Crystal  Symmetry  Functional  Density [g/cm³]  Energy above competing phases [meV/atom]  Cohesive energy [eV/atom]
BaSr2Cl6  P-3m1  r2SCAN meta-GGA  3.23  6  4.37